Calculated properties

crystal & symmetry & system & theory & remark & result \\
\hline
Ca2GePd2 & Fdd2, orthorhombic & geometry optimized at the r²SCAN level, axis convention c < a < b & PBEsol + Boltzmann transport with a constant relaxation time & the same calculation in r2SCAN missed its lab check on Hall coefficients for a constant mean free path; the mean Hall coefficient's sign depends on the scattering that is assumed; so anisotropic that a polycrystal's value can lie far from the mean & ordinary weak-field Hall coefficient at 295 K (negative if electron-like) (field along a) -6.70 ×10⁻¹⁰ m³/C; ordinary weak-field Hall coefficient at 295 K (negative if electron-like) (field along b) 11.9 ×10⁻¹⁰ m³/C; ordinary weak-field Hall coefficient at 295 K (negative if electron-like) (field along c) 16.6 ×10⁻¹⁰ m³/C; ordinary weak-field Hall coefficient at 295 K (negative if electron-like) (averaged over directions) 7.26 ×10⁻¹⁰ m³/C \\
CrB-type SiSr & - & geometry optimized at the r²SCAN level, axis convention c < a < b & r²SCAN + Boltzmann transport with a constant mean free path & this method missed its lab check; the mean Hall coefficient's sign depends on the scattering that is assumed; the bands' parts of the mean Hall coefficient nearly cancel, so unequal scattering could change even its sign; so anisotropic that a polycrystal's value can lie far from the mean & ordinary weak-field Hall coefficient at 295 K (negative if electron-like) (field along a) -19.9 ×10⁻¹⁰ m³/C; ordinary weak-field Hall coefficient at 295 K (negative if electron-like) (field along b) 15.5 ×10⁻¹⁰ m³/C; ordinary weak-field Hall coefficient at 295 K (negative if electron-like) (field along c) -6.86 ×10⁻¹⁰ m³/C; ordinary weak-field Hall coefficient at 295 K (negative if electron-like) (averaged over directions) -3.74 ×10⁻¹⁰ m³/C \\
Rb2SbBr6 & Fm-3m & r2SCAN structure & r²SCAN + Boltzmann transport with a constant relaxation time & this method missed its lab check on Hall coefficients for a constant mean free path; without dispersion, so weakly bound layers or chains may lie too far apart & ordinary weak-field Hall coefficient at 295 K (negative if electron-like) -10.2 ×10⁻¹⁰ m³/C \\
IrSiTi & Pnma, orthorhombic & geometry optimized at the r²SCAN level, axis convention b < a < c & LAK + Boltzmann transport with a constant mean free path & the same calculation in r2SCAN missed its lab check; a component's sign depends on the scattering that is assumed & ordinary weak-field Hall coefficient at 295 K (negative if electron-like) (field along a) -1.58 ×10⁻¹⁰ m³/C; ordinary weak-field Hall coefficient at 295 K (negative if electron-like) (field along b) 0.447 ×10⁻¹⁰ m³/C; ordinary weak-field Hall coefficient at 295 K (negative if electron-like) (field along c) -0.453 ×10⁻¹⁰ m³/C; ordinary weak-field Hall coefficient at 295 K (negative if electron-like) (averaged over directions) -0.528 ×10⁻¹⁰ m³/C \\
PtSiTi & Pnma, orthorhombic & geometry optimized at the r²SCAN level, axis convention b < a < c & LAK + Boltzmann transport with a constant mean free path & the same calculation in r2SCAN missed its lab check; a component's sign depends on the scattering that is assumed & ordinary weak-field Hall coefficient at 295 K (negative if electron-like) (field along a) 8.88 ×10⁻¹⁰ m³/C; ordinary weak-field Hall coefficient at 295 K (negative if electron-like) (field along b) 91.0 ×10⁻¹⁰ m³/C; ordinary weak-field Hall coefficient at 295 K (negative if electron-like) (field along c) 49.8 ×10⁻¹⁰ m³/C; ordinary weak-field Hall coefficient at 295 K (negative if electron-like) (averaged over directions) 49.9 ×10⁻¹⁰ m³/C \\
CrB-type PtZr & - & relaxed using the r2SCAN functional, a the shortest axis and b the longest & r²SCAN with spin–orbit coupling + Boltzmann transport with a constant relaxation time & the same calculation in r2SCAN missed its lab check on Hall coefficients for a constant mean free path; the lattice has imaginary phonons at 295 K in one or more functionals & ordinary weak-field Hall coefficient at 295 K (negative if electron-like) (field along a) -4.18 ×10⁻¹⁰ m³/C; ordinary weak-field Hall coefficient at 295 K (negative if electron-like) (field along b) -0.238 ×10⁻¹⁰ m³/C; ordinary weak-field Hall coefficient at 295 K (negative if electron-like) (field along c) -2.58 ×10⁻¹⁰ m³/C; ordinary weak-field Hall coefficient at 295 K (negative if electron-like) (averaged over directions) -2.33 ×10⁻¹⁰ m³/C \\
Ge3PtSr & I4mm, tetragonal & DFT-r2SCAN optimised crystal structure & r²SCAN + Boltzmann transport with a constant relaxation time & this method missed its lab check on Hall coefficients for a constant mean free path & ordinary weak-field Hall coefficient at 295 K (negative if electron-like) (field along a) 2.48 ×10⁻¹⁰ m³/C; ordinary weak-field Hall coefficient at 295 K (negative if electron-like) (field along c) 5.13 ×10⁻¹⁰ m³/C; ordinary weak-field Hall coefficient at 295 K (negative if electron-like) (averaged over directions) 3.36 ×10⁻¹⁰ m³/C \\
Ni12P5 & I4/m & r2SCAN structure & LAK + Boltzmann transport with a constant relaxation time & the same calculation in r2SCAN missed its lab check on Hall coefficients for a constant mean free path & ordinary weak-field Hall coefficient at 295 K (negative if electron-like) (field along a) 4.36 ×10⁻¹⁰ m³/C; ordinary weak-field Hall coefficient at 295 K (negative if electron-like) (field along c) 0.299 ×10⁻¹⁰ m³/C; ordinary weak-field Hall coefficient at 295 K (negative if electron-like) (averaged over directions) 3.01 ×10⁻¹⁰ m³/C \\
In4Pd2Y5 & Pbam, orthorhombic & geometry optimized at the r²SCAN level, axis convention c < a < b & PBEsol + Boltzmann transport with a constant relaxation time & the same calculation in r2SCAN missed its lab check on Hall coefficients for a constant mean free path; a component's sign depends on the scattering that is assumed; so anisotropic that a polycrystal's value can lie far from the mean & ordinary weak-field Hall coefficient at 295 K (negative if electron-like) (field along a) -5.55 ×10⁻¹⁰ m³/C; ordinary weak-field Hall coefficient at 295 K (negative if electron-like) (field along b) 2.14 ×10⁻¹⁰ m³/C; ordinary weak-field Hall coefficient at 295 K (negative if electron-like) (field along c) 4.47 ×10⁻¹⁰ m³/C; ordinary weak-field Hall coefficient at 295 K (negative if electron-like) (averaged over directions) 0.356 ×10⁻¹⁰ m³/C \\
InLa2Ni2 & P4/mbm, tetragonal & DFT-r2SCAN optimised crystal structure & LAK + Boltzmann transport with a constant mean free path & the same calculation in r2SCAN missed its lab check; the mean Hall coefficient's sign depends on the scattering that is assumed & ordinary weak-field Hall coefficient at 295 K (negative if electron-like) (field along a) 2.51 ×10⁻¹⁰ m³/C; ordinary weak-field Hall coefficient at 295 K (negative if electron-like) (field along c) 1.70 ×10⁻¹⁰ m³/C; ordinary weak-field Hall coefficient at 295 K (negative if electron-like) (averaged over directions) 2.24 ×10⁻¹⁰ m³/C \\
Sr3Sn5 & Cmcm & r2SCAN structure, axes b < a < c & PBEsol + Boltzmann transport with a constant mean free path & the same calculation in r2SCAN missed its lab check & ordinary weak-field Hall coefficient at 295 K (negative if electron-like) (field along a) 2.90 ×10⁻¹⁰ m³/C; ordinary weak-field Hall coefficient at 295 K (negative if electron-like) (field along b) 0.213 ×10⁻¹⁰ m³/C; ordinary weak-field Hall coefficient at 295 K (negative if electron-like) (field along c) -0.919 ×10⁻¹⁰ m³/C; ordinary weak-field Hall coefficient at 295 K (negative if electron-like) (averaged over directions) 0.733 ×10⁻¹⁰ m³/C \\
Ca2Cu2Ga & Immm, orthorhombic & r2SCAN-relaxed structure, a < b < c & PBEsol + Boltzmann transport with a constant mean free path & the same calculation in r2SCAN missed its lab check; the mean Hall coefficient's sign depends on the scattering that is assumed; so anisotropic that a polycrystal's value can lie far from the mean & ordinary weak-field Hall coefficient at 295 K (negative if electron-like) (field along a) -3.09 ×10⁻¹⁰ m³/C; ordinary weak-field Hall coefficient at 295 K (negative if electron-like) (field along b) 3.08 ×10⁻¹⁰ m³/C; ordinary weak-field Hall coefficient at 295 K (negative if electron-like) (field along c) 3.17 ×10⁻¹⁰ m³/C; ordinary weak-field Hall coefficient at 295 K (negative if electron-like) (averaged over directions) 1.06 ×10⁻¹⁰ m³/C \\
CdPPt5 & P4/mmm, tetragonal & DFT-r2SCAN optimised crystal structure & LAK + Boltzmann transport with a constant relaxation time & the same calculation in r2SCAN missed its lab check on Hall coefficients for a constant mean free path; a component's sign depends on the scattering that is assumed & ordinary weak-field Hall coefficient at 295 K (negative if electron-like) (field along a) 2.59 ×10⁻¹⁰ m³/C; ordinary weak-field Hall coefficient at 295 K (negative if electron-like) (field along c) 0.109 ×10⁻¹⁰ m³/C; ordinary weak-field Hall coefficient at 295 K (negative if electron-like) (averaged over directions) 1.76 ×10⁻¹⁰ m³/C \\
Rh3Si2Y & Imma, orthorhombic & geometry optimized at the r²SCAN level, axis convention c < a < b & r²SCAN with spin–orbit coupling + Boltzmann transport with a constant mean free path & the same calculation in r2SCAN missed its lab check; a component's sign depends on the scattering that is assumed; so anisotropic that a polycrystal's value can lie far from the mean & ordinary weak-field Hall coefficient at 295 K (negative if electron-like) (field along a) -3.32 ×10⁻¹⁰ m³/C; ordinary weak-field Hall coefficient at 295 K (negative if electron-like) (field along b) 24.8 ×10⁻¹⁰ m³/C; ordinary weak-field Hall coefficient at 295 K (negative if electron-like) (field along c) 29.1 ×10⁻¹⁰ m³/C; ordinary weak-field Hall coefficient at 295 K (negative if electron-like) (averaged over directions) 16.9 ×10⁻¹⁰ m³/C \\
orthorhombic AlPdY & - & geometry optimized at the r²SCAN level, axis convention b < a < c & PBEsol + Boltzmann transport with a constant relaxation time & the same calculation in r2SCAN missed its lab check on Hall coefficients for a constant mean free path; a component's sign depends on the scattering that is assumed & ordinary weak-field Hall coefficient at 295 K (negative if electron-like) (field along a) 1.04 ×10⁻¹⁰ m³/C; ordinary weak-field Hall coefficient at 295 K (negative if electron-like) (field along b) -3.89 ×10⁻¹⁰ m³/C; ordinary weak-field Hall coefficient at 295 K (negative if electron-like) (field along c) 4.47 ×10⁻¹⁰ m³/C; ordinary weak-field Hall coefficient at 295 K (negative if electron-like) (averaged over directions) 0.541 ×10⁻¹⁰ m³/C \\
MnP-type RhSi & - & geometry optimized at the r²SCAN level, axis convention b < a < c & HSE06 + Boltzmann transport with a constant relaxation time & the same calculation in r2SCAN missed its lab check on Hall coefficients for a constant mean free path; the mean Hall coefficient's sign depends on the scattering that is assumed; so anisotropic that a polycrystal's value can lie far from the mean & ordinary weak-field Hall coefficient at 295 K (negative if electron-like) (field along a) -0.694 ×10⁻¹⁰ m³/C; ordinary weak-field Hall coefficient at 295 K (negative if electron-like) (field along b) 3.74 ×10⁻¹⁰ m³/C; ordinary weak-field Hall coefficient at 295 K (negative if electron-like) (field along c) 2.90 ×10⁻¹⁰ m³/C; ordinary weak-field Hall coefficient at 295 K (negative if electron-like) (averaged over directions) 1.98 ×10⁻¹⁰ m³/C \\
AlLi2Pd & F-43m, cubic & DFT-r2SCAN optimised crystal structure & LAK + Boltzmann transport with a constant mean free path & the same calculation in r2SCAN missed its lab check; the mean Hall coefficient's sign depends on the scattering that is assumed & ordinary weak-field Hall coefficient at 295 K (negative if electron-like) -0.045 ×10⁻¹⁰ m³/C \\
AlCu4 & P213, cubic & DFT-r2SCAN optimised crystal structure & LAK + Boltzmann transport with a constant mean free path & the same calculation in r2SCAN missed its lab check; the mean Hall coefficient's sign depends on the scattering that is assumed & ordinary weak-field Hall coefficient at 295 K (negative if electron-like) 3.42 ×10⁻¹⁰ m³/C \\
Cu4Se3Tl & P4/mmm, tetragonal & DFT-r2SCAN optimised crystal structure & LAK + Boltzmann transport with a constant relaxation time & the same calculation in r2SCAN missed its lab check on Hall coefficients for a constant mean free path; the mean Hall coefficient's sign depends on the scattering that is assumed; so anisotropic that a polycrystal's value can lie far from the mean & ordinary weak-field Hall coefficient at 295 K (negative if electron-like) (field along a) -2.93 ×10⁻¹⁰ m³/C; ordinary weak-field Hall coefficient at 295 K (negative if electron-like) (field along c) 3.57 ×10⁻¹⁰ m³/C; ordinary weak-field Hall coefficient at 295 K (negative if electron-like) (averaged over directions) -0.761 ×10⁻¹⁰ m³/C \\
OsTaTe4 & Pmn21, orthorhombic & r2SCAN-relaxed structure, a < b < c & LAK + Boltzmann transport with a constant mean free path & the same calculation in r2SCAN missed its lab check; without dispersion, so weakly bound layers or chains may lie too far apart; so anisotropic that a polycrystal's value can lie far from the mean & ordinary weak-field Hall coefficient at 295 K (negative if electron-like) (field along a) 57.1 ×10⁻¹⁰ m³/C; ordinary weak-field Hall coefficient at 295 K (negative if electron-like) (field along b) 17.8 ×10⁻¹⁰ m³/C; ordinary weak-field Hall coefficient at 295 K (negative if electron-like) (field along c) 10.1 ×10⁻¹⁰ m³/C; ordinary weak-field Hall coefficient at 295 K (negative if electron-like) (averaged over directions) 28.3 ×10⁻¹⁰ m³/C \\
Zr5GeSb3 & P63/mcm & r2SCAN structure & PBEsol + Boltzmann transport with a constant relaxation time & the same calculation in r2SCAN missed its lab check on Hall coefficients for a constant mean free path & ordinary weak-field Hall coefficient at 295 K (negative if electron-like) (field along a) -24.3 ×10⁻¹⁰ m³/C; ordinary weak-field Hall coefficient at 295 K (negative if electron-like) (field along c) -11.7 ×10⁻¹⁰ m³/C; ordinary weak-field Hall coefficient at 295 K (negative if electron-like) (averaged over directions) -20.1 ×10⁻¹⁰ m³/C \\
LuMo6Se8 Chevrel phase & - & DFT-r2SCAN optimised crystal structure & PBEsol + Boltzmann transport with a constant relaxation time & the same calculation in r2SCAN missed its lab check on Hall coefficients for a constant mean free path; the mean Hall coefficient's sign depends on the scattering that is assumed; so anisotropic that a polycrystal's value can lie far from the mean & ordinary weak-field Hall coefficient at 295 K (negative if electron-like) (field along a) 12.1 ×10⁻¹⁰ m³/C; ordinary weak-field Hall coefficient at 295 K (negative if electron-like) (field along c) 14.1 ×10⁻¹⁰ m³/C; ordinary weak-field Hall coefficient at 295 K (negative if electron-like) (averaged over directions) 12.8 ×10⁻¹⁰ m³/C \\
AlHf2 & I4/mcm, tetragonal & DFT-r2SCAN optimised crystal structure & r²SCAN + Boltzmann transport with a constant mean free path & this method missed its lab check; so anisotropic that a polycrystal's value can lie far from the mean & ordinary weak-field Hall coefficient at 295 K (negative if electron-like) (field along a) 0.251 ×10⁻¹⁰ m³/C; ordinary weak-field Hall coefficient at 295 K (negative if electron-like) (field along c) 5.44 ×10⁻¹⁰ m³/C; ordinary weak-field Hall coefficient at 295 K (negative if electron-like) (averaged over directions) 1.98 ×10⁻¹⁰ m³/C \\
Ga2La3Ni4 & C2/m, monoclinic & crystal structure from r²SCAN, cell edges b, c, a in order of increasing length & r²SCAN with spin–orbit coupling + Boltzmann transport with a constant mean free path & the same calculation in r2SCAN missed its lab check & ordinary weak-field Hall coefficient at 295 K (negative if electron-like) (averaged over directions) 1.53 ×10⁻¹⁰ m³/C \\
LiMgPdSn & F-43m, cubic & DFT-r2SCAN optimised crystal structure & r²SCAN with spin–orbit coupling + Boltzmann transport with a constant mean free path & the same calculation in r2SCAN missed its lab check & ordinary weak-field Hall coefficient at 295 K (negative if electron-like) 2.60 ×10⁻¹⁰ m³/C \\
P2Ti & Pnma, orthorhombic & geometry optimized at the r²SCAN level, axis convention b < a < c & HSE06 + Boltzmann transport with a constant mean free path & the same calculation in r2SCAN missed its lab check; so anisotropic that a polycrystal's value can lie far from the mean & ordinary weak-field Hall coefficient at 295 K (negative if electron-like) (field along a) 1.72 ×10⁻¹⁰ m³/C; ordinary weak-field Hall coefficient at 295 K (negative if electron-like) (field along b) -24.8 ×10⁻¹⁰ m³/C; ordinary weak-field Hall coefficient at 295 K (negative if electron-like) (field along c) -17.2 ×10⁻¹⁰ m³/C; ordinary weak-field Hall coefficient at 295 K (negative if electron-like) (averaged over directions) -13.4 ×10⁻¹⁰ m³/C \\
H4HfV2 & I41/a, tetragonal & DFT-r2SCAN optimised crystal structure & LAK + Boltzmann transport with a constant relaxation time & the same calculation in r2SCAN missed its lab check on Hall coefficients for a constant mean free path & ordinary weak-field Hall coefficient at 295 K (negative if electron-like) (field along a) -0.203 ×10⁻¹⁰ m³/C; ordinary weak-field Hall coefficient at 295 K (negative if electron-like) (field along c) -1.10 ×10⁻¹⁰ m³/C; ordinary weak-field Hall coefficient at 295 K (negative if electron-like) (averaged over directions) -0.502 ×10⁻¹⁰ m³/C \\
LaSnZn & P63/mmc, hexagonal & DFT-r2SCAN optimised crystal structure & LAK + Boltzmann transport with a constant relaxation time & the same calculation in r2SCAN missed its lab check on Hall coefficients for a constant mean free path; the mean Hall coefficient's sign depends on the scattering that is assumed & ordinary weak-field Hall coefficient at 295 K (negative if electron-like) (field along a) 3.44 ×10⁻¹⁰ m³/C; ordinary weak-field Hall coefficient at 295 K (negative if electron-like) (field along c) 22.7 ×10⁻¹⁰ m³/C; ordinary weak-field Hall coefficient at 295 K (negative if electron-like) (averaged over directions) 9.87 ×10⁻¹⁰ m³/C \\
MoIr3 & P63/mmc & - & r²SCAN + Boltzmann transport with electron-phonon scattering & this method missed its lab check on Hall coefficients for a constant mean free path & ordinary weak-field Hall coefficient at 295 K (negative if electron-like) (field along a) 3.82 ×10⁻¹⁰ m³/C; ordinary weak-field Hall coefficient at 295 K (negative if electron-like) (field along c) 5.31 ×10⁻¹⁰ m³/C; ordinary weak-field Hall coefficient at 295 K (negative if electron-like) (averaged over directions) 4.32 ×10⁻¹⁰ m³/C; phonon-limited Hall mobility at 295 K (from the means over directions) 29 cm²/(V s) \\
Ir & - & DFT-r2SCAN optimised crystal structure & r²SCAN with spin–orbit coupling + Boltzmann transport with a constant mean free path & the same calculation in r2SCAN missed its lab check; the mean Hall coefficient's sign depends on the scattering that is assumed & ordinary weak-field Hall coefficient at 295 K (negative if electron-like) -0.134 ×10⁻¹⁰ m³/C \\
GaYZn & P63/mmc, hexagonal & DFT-r2SCAN optimised crystal structure & HSE06 + Boltzmann transport with a constant mean free path & the same calculation in r2SCAN missed its lab check; a component's sign depends on the scattering that is assumed & ordinary weak-field Hall coefficient at 295 K (negative if electron-like) (field along a) 1.13 ×10⁻¹⁰ m³/C; ordinary weak-field Hall coefficient at 295 K (negative if electron-like) (field along c) -0.965 ×10⁻¹⁰ m³/C; ordinary weak-field Hall coefficient at 295 K (negative if electron-like) (averaged over directions) 0.433 ×10⁻¹⁰ m³/C \\
CdCoLa4 & F-43m, cubic & DFT-r2SCAN optimised crystal structure & PBEsol + Boltzmann transport with a constant relaxation time & the same calculation in r2SCAN missed its lab check on Hall coefficients for a constant mean free path & ordinary weak-field Hall coefficient at 295 K (negative if electron-like) -13.3 ×10⁻¹⁰ m³/C \\